## amorphous Ga2O3, Ga atom (neighbours O at 1.80, 1.82, 1.83 and 1.87 Å; nearest metal Ga at 2.96 Å; 3.23 Å from the defect) at an O vacancy (charge +1; the missing O was bonded to 3 Ga; nearest metals Ga at 1.5 Å, Ga at 1.8 Å, Ga at 2.3 Å, Ga at 3.2 Å and Ga at 3.3 Å)
r2SCAN results
remark: a learned potential made the glass; this form is never the stable one in HSE06
net s spin on the atom (in its PAW sphere): -0.002 electrons
net p spin on the atom (in its PAW sphere): -0.003 electrons
net d spin on the atom (in its PAW sphere): 0.000 electrons

## low-density amorphous InGaZnO4 (5.53 g/cm³), In atom (neighbours O at 2.09, 2.10, 2.13 and 2.18 Å; nearest metal In at 3.04 Å; 2.18 Å from the defect) at an O vacancy (charge +1; the missing O was bonded to 4 In; nearest metals In at 2.2 Å, In at 2.3 Å, In at 2.5 Å, In at 2.5 Å and Ga at 3.5 Å)
r2SCAN results
remark: a learned potential made the glass; this form is never the stable one in HSE06
net s spin on the atom (in its PAW sphere): 0.058 electrons
net p spin on the atom (in its PAW sphere): 0.028 electrons
net d spin on the atom (in its PAW sphere): 0.008 electrons

## amorphous In-Ga-Zn oxide (In:Ga:Zn = 1:3:6), Zn atom (neighbours O at 1.93, 1.95, 2.03, 2.27 and 2.37 Å; nearest metal Zn at 2.99 Å; 3.49 Å from the defect) at an O vacancy (charge +1; the missing O was bonded to 1 In, 1 Ga and 2 Zn; nearest metals Ga at 1.8 Å, In at 2.0 Å, Zn at 2.1 Å, Zn at 2.1 Å and Zn at 3.5 Å)
HSE06 on r2SCAN geometries results
remark: a learned potential made the glass; this form is never the stable one in HSE06
net s spin on the atom (in its PAW sphere): 0.003 electrons
net p spin on the atom (in its PAW sphere): 0.003 electrons
net d spin on the atom (in its PAW sphere): 0.001 electrons

## amorphous In-Ga oxide (In:Ga = 2:1), In atom (neighbours O at 2.06, 2.09, 2.13, 2.15 and 2.18 Å; nearest metal Ga at 2.88 Å; 4.7 Å from the defect) at an O vacancy holding one H (charge 0; as H on metal; the missing O was bonded to 2 In and 1 Ga; nearest metals In at 1.9 Å, In at 2.0 Å, Ga at 2.7 Å, In at 3.4 Å and In at 3.6 Å)
LAK on r2SCAN geometries results
remark: a learned potential made the glass; it may ionize in a larger cell; this form is never the stable one in HSE06
net s spin on the atom (in its PAW sphere): 0.004 electrons
net p spin on the atom (in its PAW sphere): 0.000 electrons
net d spin on the atom (in its PAW sphere): 0.001 electrons

## amorphous Ga-Zn mixed oxide with a molar Ga-to-Zn ratio of 5:1, O atom (neighbours Ga at 1.90 Å (which has 4 O), Ga at 1.92 Å (4 O), Zn at 2.01 Å (4 O); 2.64 Å from the defect) at an O vacancy (charge +1; the missing O was bonded to 3 Ga; nearest metals Ga at 1.7 Å, Ga at 1.7 Å, Ga at 1.9 Å, Ga at 3.2 Å and Zn at 3.3 Å)
r2SCAN results
remark: a learned potential made the glass; this form is never the stable one in HSE06
net s spin on the atom (in its PAW sphere): 0.020 electrons
net p spin on the atom (in its PAW sphere): 0.080 electrons

## amorphous In-Ga-Zn oxide (In:Ga:Zn = 2:1:2), O atom (neighbours Zn at 1.97 Å (which has 4 O), In at 2.13 Å (5 O), In at 2.20 Å (4 O), In at 2.25 Å (6 O); 3.09 Å from the defect) at an O vacancy holding one H (charge 0; as H on metal; the missing O was bonded to 2 In and 1 Zn; nearest metals Zn at 1.8 Å, In at 2.1 Å, In at 2.4 Å, Zn at 2.9 Å and Ga at 3.6 Å)
HSE06 on r2SCAN geometries results
remark: a learned potential made the glass; this form is never the stable one in HSE06
net s spin on the atom (in its PAW sphere): 0.010 electrons
net p spin on the atom (in its PAW sphere): 0.106 electrons

## a-InGaZnO (In:Ga:Zn = 1:3:2), Ga atom (neighbours O at 1.81, 1.88 and 1.90 Å; nearest metal Zn at 2.92 Å; 1.73 Å from the defect) with the most spin in its sphere at an O vacancy (charge +1; the missing O was bonded to 2 Ga and 1 Zn; nearest metals Ga at 1.7 Å, Ga at 1.8 Å, Zn at 2.0 Å, Ga at 2.7 Å and Zn at 3.4 Å)
r2SCAN results
remark: a learned potential made the glass; this form is never the stable one in HSE06
net s spin on the atom (in its PAW sphere): 0.085 electrons
net p spin on the atom (in its PAW sphere): 0.105 electrons
net d spin on the atom (in its PAW sphere): 0.009 electrons

## amorphous In-Ga-Zn oxide (In:Ga:Zn = 1:1:2), O atom (neighbours Ga at 1.91 Å (which has 4 O), Zn at 2.00 Å (4 O), Zn at 2.03 Å (4 O), In at 2.27 Å (4 O); 2.77 Å from the defect) at an O vacancy (charge +1; the missing O was bonded to 1 In and 2 Zn; nearest metals Zn at 2.0 Å, Zn at 2.3 Å, In at 2.3 Å, Ga at 3.3 Å and Ga at 3.5 Å)
HSE06 on r2SCAN geometries results
remark: a learned potential made the glass; it may ionize in a larger cell; this form is never the stable one in HSE06
net s spin on the atom (in its PAW sphere): 0.014 electrons
net p spin on the atom (in its PAW sphere): 0.030 electrons

## amorphous In-Ga oxide (In:Ga = 1:5), Ga atom (neighbours O at 1.83, 1.87, 1.87 and 1.88 Å; nearest metal Ga at 3.01 Å; 4.72 Å from the defect) at an O vacancy (charge +1; the missing O was bonded to 1 In and 2 Ga; nearest metals In at 2.0 Å, Ga at 2.0 Å, Ga at 3.1 Å, Ga at 3.1 Å and Ga at 3.5 Å)
LAK on r2SCAN geometries results
remark: a learned potential made the glass; this form is never the stable one in HSE06
net s spin on the atom (in its PAW sphere): 0.007 electrons
net p spin on the atom (in its PAW sphere): 0.006 electrons
net d spin on the atom (in its PAW sphere): 0.001 electrons

## amorphous In-Zn mixed oxide with a molar In-to-Zn ratio of 1:2, H atom (neighbours Zn at 1.76 Å (which has 4 O), Zn at 1.77 Å (5 O); nearest O at 2.29 and 2.39 Å) with the most spin in its sphere at an O vacancy holding two H (charge +1; as two H on metals; the missing O was bonded to 2 In and 2 Zn; nearest metals Zn at 1.9 Å, In at 2.1 Å, In at 2.3 Å, Zn at 3.0 Å and Zn at 3.4 Å)
LAK on r2SCAN geometries results
remark: a learned potential made the glass; this form is never the stable one in HSE06
net s spin on the atom (in its PAW sphere): 0.196 electrons

## a-InGaZnO (In:Ga:Zn = 5:1:6), Zn atom (neighbours O at 1.96, 1.97, 1.98 and 2.11 Å; H at 1.74 Å; nearest metal Zn at 2.90 Å; 1.74 Å from the defect) at interstitial H (charge 0; as H on metal; nearest metals Zn at 1.7 Å, In at 2.5 Å, Zn at 3.1 Å, In at 3.1 Å and In at 3.3 Å)
HSE06 on r2SCAN geometries results
remark: a learned potential made the glass; the structure isn't a minimum in HSE06; this form is never the stable one in HSE06
net s spin on the atom (in its PAW sphere): -0.018 electrons
net p spin on the atom (in its PAW sphere): -0.003 electrons
net d spin on the atom (in its PAW sphere): 0.071 electrons

## amorphous Ga-Zn oxide (Ga:Zn = 1:2), Ga atom (neighbours O at 1.82, 1.83 and 1.87 Å; nearest metal Zn at 2.84 Å; 1.81 Å from the defect) with the most spin in its sphere at an O vacancy (charge +1; the missing O was bonded to 2 Ga and 2 Zn; nearest metals Zn at 1.7 Å, Ga at 1.8 Å, Ga at 2.2 Å, Zn at 2.9 Å and Ga at 3.6 Å)
HSE06 on r2SCAN geometries results
remark: a learned potential made the glass; this form is never the stable one in HSE06
net s spin on the atom (in its PAW sphere): 0.059 electrons
net p spin on the atom (in its PAW sphere): 0.085 electrons
net d spin on the atom (in its PAW sphere): 0.018 electrons

## a-InGaZnO (In:Ga:Zn = 1:2:1), In atom (neighbours O at 2.04, 2.16 and 2.16 Å; nearest metal Ga at 2.88 Å; 1.89 Å from the defect) with the most spin in its sphere at an O vacancy (charge +1; the missing O was bonded to 1 In, 1 Ga and 1 Zn; nearest metals In at 1.9 Å, Zn at 2.0 Å, Ga at 2.6 Å, Ga at 3.7 Å and Ga at 3.9 Å)
LAK on r2SCAN geometries results
remark: a learned potential made the glass; this form is never the stable one in HSE06
net s spin on the atom (in its PAW sphere): 0.190 electrons
net p spin on the atom (in its PAW sphere): 0.114 electrons
net d spin on the atom (in its PAW sphere): -0.012 electrons